{"compound": "Nb6MnMg", "space_group": "Pm-3", "system": "-0.8% uniaxial deformation along [111]", "method": "OFR2", "remark": "doubtful", "N(E) within ~0.2 eV of E_F [states/eV per atom]": 0.741}
{"compound": "MnNiGe", "space_group": "P63/mmc", "method": "PBEsol+SOC", "N(E) within ~0.2 eV of E_F [states/eV per atom]": 0.663, "maximum site-projected spin moment [μ_B]": 2.584, "maximum absolute local orbital moment [μ_B]": 0.012}
{"compound": "La3Ga4Sn2", "space_group": "C2/m", "method": "DFT-PBEsol", "N(E) within ~0.2 eV of E_F [states/eV per atom]": 0.357}
{"compound": "KB6", "space_group": "Pm-3m", "method": "DFT (LDA)", "N(E) within ~0.2 eV of E_F [states/eV per atom]": 0.243, "Hill shear modulus [GPa]": 106.8, "isotropic Young's modulus in the Voigt–Reuss–Hill (VRH) scheme [GPa]": 255.9, "second-order elastic constant C11 [GPa]": 352.3, "second-order elastic constant C12 [GPa]": 35.81, "second-order elastic constant C44 [GPa]": 81.70}
{"compound": "LaNiO3", "space_group": "Imma", "method": "DFT-PBEsol", "N(E) within ~0.2 eV of E_F [states/eV per atom]": 0.363}
{"compound": "Ni2CuAl6", "space_group": "Immm", "method": "DFT-r2SCAN", "N(E) within ~0.2 eV of E_F [states/eV per atom]": 0.365}
{"compound": "Ti4Mo3", "space_group": "Cm", "system": "P = 15 GPa", "method": "MVS", "N(E) within ~0.2 eV of E_F [states/eV per atom]": 1.000}
{"compound": "TiCo3Pd5", "space_group": "Imm2", "method": "DFT-r2SCAN", "N(E) within ~0.2 eV of E_F [states/eV per atom]": 0.590, "spin polarization P close to the Fermi level [%]": -42.87, "maximum site-projected spin moment [μ_B]": 2.130}
{"compound": "V4CrCo3", "space_group": "P4/mmm", "system": "+2% biaxial strain in the (001) plane", "method": "DFT-PBEsol", "N(E) within ~0.2 eV of E_F [states/eV per atom]": 1.061, "spin polarization P close to the Fermi level [%]": 46.97, "maximum site-projected spin moment [μ_B]": 1.170, "average in-plane stress (tensile positive) [GPa]": 5.869}
{"compound": "MnPt2Ni3", "space_group": "Pmmm", "method": "TM", "N(E) within ~0.2 eV of E_F [states/eV per atom]": 1.139, "spin polarization P close to the Fermi level [%]": -16.37, "maximum site-projected spin moment [μ_B]": 3.320}
{"compound": "NbWMoSe6", "space_group": "P3m1", "method": "r2SCAN+rVV10", "N(E) within ~0.2 eV of E_F [states/eV per atom]": 0.307, "Hill shear modulus [GPa]": 32.88, "isotropic Young's modulus in the Voigt–Reuss–Hill (VRH) scheme [GPa]": 80.95, "second-order elastic constant C11 [GPa]": 179.7, "second-order elastic constant C12 [GPa]": 49.46, "second-order elastic constant C13 [GPa]": 13.39}
{"compound": "ZrAu3", "space_group": "Pmmn", "method": "OFR2", "N(E) within ~0.2 eV of E_F [states/eV per atom]": 0.508}
{"compound": "Mn2Ru3Pt2Ni3", "space_group": "P4/mmm", "method": "AM05", "N(E) within ~0.2 eV of E_F [states/eV per atom]": 1.267, "spin polarization P close to the Fermi level [%]": -0.84, "maximum site-projected spin moment [μ_B]": 2.755}
{"compound": "Lu2IrCo", "space_group": "P4/mmm", "method": "vdW-DF-cx", "N(E) within ~0.2 eV of E_F [states/eV per atom]": 0.432, "mean carrier speed at the Fermi energy [10⁵ m/s]": 4.532, "spin polarization P close to the Fermi level [%]": 25.74, "maximum site-projected spin moment [μ_B]": 0.528}
{"compound": "Cs2RbAgF6", "space_group": "Fm-3m", "method": "DFT-r2SCAN", "remark": "doubtful: the average over energy may be far from the value at the Fermi level itself, and can even change the other way", "N(E) within ~0.2 eV of E_F [states/eV per atom]": 1.001}
{"compound": "HfTiCu3", "space_group": "P4mm", "method": "DFT (LDA)", "N(E) within ~0.2 eV of E_F [states/eV per atom]": 0.540, "spin polarization P close to the Fermi level [%]": 0.86, "maximum site-projected spin moment [μ_B]": 0.237}
{"compound": "BaAgSi6", "space_group": "P4/mmm", "method": "DFT-r2SCAN", "N(E) within ~0.2 eV of E_F [states/eV per atom]": 0.286}
{"compound": "Mg5Zr4", "space_group": "I4/mmm", "system": "under biaxial strain of +1% in the (110) plane", "method": "DFT-r2SCAN", "N(E) within ~0.2 eV of E_F [states/eV per atom]": 0.609, "strain energy [meV per atom]": 1.215, "average in-plane stress (tensile positive) [GPa]": 0.867}
{"compound": "Au4CuSn4", "space_group": "I-42m", "method": "DFT-HSE06", "N(E) within ~0.2 eV of E_F [states/eV per atom]": 0.397}
{"compound": "CoIr3Ge2", "space_group": "P-6m2", "system": "P = 4 GPa", "method": "DFT-PBEsol", "N(E) within ~0.2 eV of E_F [states/eV per atom]": 0.602}
{"compound": "ordered Nb0.25Ta0.75B", "space_group": "Pmm2", "method": "DFT-PBEsol", "N(E) within ~0.2 eV of E_F [states/eV per atom]": 0.211}
{"compound": "WOCl2", "space_group": "C2/m", "method": "rev-vdW-DF2", "N(E) within ~0.2 eV of E_F [states/eV per atom]": 0.261}
{"compound": "SrCa4Ag5", "space_group": "P4/mmm", "system": "+0.5% biaxial strain in the (001) plane", "method": "DFT-HSE06", "N(E) within ~0.2 eV of E_F [states/eV per atom]": 0.608}
{"compound": "post-perovskite Fe2O3", "method": "DFT (LDA)", "N(E) within ~0.2 eV of E_F [states/eV per atom]": 1.217, "spin polarization P close to the Fermi level [%]": -45.74, "maximum site-projected spin moment [μ_B]": 3.641, "lab value": "Fe2O3 (α, corundum, R-3c): ordered moment 5 μB (for Fe)"}